DFT results

the reaction Rh(CH<sub>3</sub>)F<sub>5</sub>* + H* → RhF<sub>5</sub>* + CH<sub>4</sub>* on the Rh(111) surface was studied in RPBE//rev-vdW-DF2 (remark: this method puts whole depositions too far uphill), where its ΔE of reaction with adsorbates at infinite separation equals -0.32 eV.